Simulation summary

Q: What does r²SCAN give for SrPdCuAs2 (space group I-4m2)?
A: The nearest-neighbour Cu–As distance is 2.53 Å, the nearest-neighbour Pd–As distance is 2.53 Å and the nearest-neighbour Sr–As distance is 3.30 Å.

Q: What does r²SCAN give for SnNb5Se8 (space group C2/m)?
A: The nearest-neighbour Nb–Se distance is 2.52 Å and the nearest-neighbour Sn–Se distance is 3.28 Å.

Q: What does r²SCAN give for Zn2Ir4HfMg (space group P4/mmm, #123)?
A: The nearest-neighbour Ir–Zn distance is 2.65 Å, the nearest-neighbour Mg–Ir distance is 2.65 Å and the nearest-neighbour Hf–Ir distance is 2.70 Å.

Q: What does r2SCAN+rVV10 give for OsEuLa6Br12 (space group P-1, #2)?
A: The nearest-neighbour La–Os distance is 2.77 Å, the nearest-neighbour Eu–Br distance is 3.00 Å and the nearest-neighbour La–Br distance is 3.01 Å.

Task: estimate the r²SCAN result for Al3Ag4Mg (space group C2/m, #12).
Answer: nearest-neighbour Ag–Al distance 2.67 Å and nearest-neighbour Mg–Ag distance 2.75 Å

Q: What does r²SCAN give for GaZr6Te (space group I4/mmm, #139)?
A: The nearest-neighbour Zr–Ga distance is 2.99 Å, the nearest-neighbour Zr–Te distance is 2.99 Å and the closest Zr–Zr contact distance is 3.00 Å.

Q: What does r²SCAN give for CuMg2P2O8 (space group P-1, #2)?
A: The nearest-neighbour P–O distance is 1.51 Å, the nearest-neighbour Cu–O distance is 1.91 Å and the nearest-neighbour Mg–O distance is 1.99 Å.

Task: estimate the r2SCAN+U result for Rb2Cu3Se4O12 (space group P-1, #2).
Answer: nearest-neighbour Se–O distance 1.64 Å, nearest-neighbour Cu–O distance 1.92 Å and nearest-neighbour Rb–O distance 2.85 Å

Q: What does r²SCAN give for palladium(IV) oxide (space group Pnnm, #58)?
A: The nearest-neighbour Pd–O distance is 1.99 Å.

Task: estimate the r²SCAN result for YLi4SbO6 (space group C2, #5).
Answer: nearest-neighbour Sb–O distance 2.00 Å, nearest-neighbour Li–O distance 2.02 Å and nearest-neighbour Y–O distance 2.24 Å

Q: What does r²SCAN give for Ga11Sr3 (space group Immm, #71)?
A: The closest Ga–Ga contact distance is 2.62 Å and the nearest-neighbour Sr–Ga distance is 3.24 Å.

Task: estimate the r²SCAN result for PdCuRbS5 (space group P21/m, #11).
Answer: closest S–S contact distance 2.04 Å, nearest-neighbour Cu–S distance 2.24 Å, nearest-neighbour Pd–S distance 2.37 Å and nearest-neighbour Rb–S distance 3.40 Å

Q: What does r²SCAN give for Pt9Hf2Ge (space group P4/mmm, #123)?
A: The nearest-neighbour Hf–Pt distance is 2.81 Å, the nearest-neighbour Pt–Ge distance is 2.81 Å and the closest Pt–Pt contact distance is 2.81 Å.

Task: estimate the r²SCAN result for Y6PN2S2 (space group C2/m, #12).
Answer: nearest-neighbour Y–N distance 2.46 Å, nearest-neighbour Y–P distance 2.67 Å and nearest-neighbour Y–S distance 2.68 Å

Q: What does r²SCAN give for BaNH11B2 (space group Pnma, #62)?
A: The nearest-neighbour N–H distance is 1.01 Å, the nearest-neighbour B–H distance is 1.22 Å and the nearest-neighbour Ba–H distance is 2.76 Å.

Task: estimate the r2SCAN+rVV10 result for BaRhAgSb2 (space group P4/nmm).
Answer: nearest-neighbour Rh–Sb distance 2.64 Å, nearest-neighbour Ag–Sb distance 2.88 Å and nearest-neighbour Ba–Sb distance 3.54 Å

Q: What does r²SCAN give for Ag3Pd4Mg2 (space group C2/m, #12)?
A: The nearest-neighbour Mg–Pd distance is 2.75 Å, the closest Ag–Ag contact distance is 2.76 Å and the nearest-neighbour Pd–Ag distance is 2.80 Å.

Task: estimate the r²SCAN result for Sr3Mg2Ag4 (space group C2/m).
Answer: nearest-neighbour Mg–Ag distance 2.82 Å, closest Ag–Ag contact distance 2.88 Å and nearest-neighbour Sr–Ag distance 3.21 Å

Q: What does r²SCAN give for Ruddlesden–Popper Ta2CaLi2O7 (space group Pnma, #62)?
A: The nearest-neighbour Ta–O distance is 1.86 Å, the nearest-neighbour Li–O distance is 1.95 Å and the nearest-neighbour Ca–O distance is 2.33 Å.

Q: What does r2SCAN+U give for Rb3U2O7 (space group Cmcm)?
A: The nearest-neighbour U–O distance is 1.94 Å and the nearest-neighbour Rb–O distance is 2.86 Å.

Task: estimate the r²SCAN result for Au2Ag3Ba (space group P6/mmm, #191).
Answer: nearest-neighbour Ag–Au distance 2.85 Å and nearest-neighbour Ba–Au distance 3.36 Å

Q: What does r²SCAN give for La3Al4Si4 (space group Immm)?
A: The closest Si–Si contact distance is 2.40 Å, the nearest-neighbour Al–Si distance is 2.44 Å, the nearest-neighbour La–Si distance is 3.26 Å and the nearest-neighbour La–Al distance is 3.27 Å.

Task: estimate the r²SCAN result for CoY2Ge6 (space group Amm2, #38).
Answer: nearest-neighbour Co–Ge distance 2.27 Å, closest Ge–Ge contact distance 2.48 Å and nearest-neighbour Y–Ge distance 2.99 Å

Task: estimate the r2SCAN+rVV10 result for Rb2NaPuBr6 (space group P21/c).
Answer: nearest-neighbour Pu–Br distance 2.86 Å, nearest-neighbour Na–Br distance 2.88 Å and nearest-neighbour Rb–Br distance 3.42 Å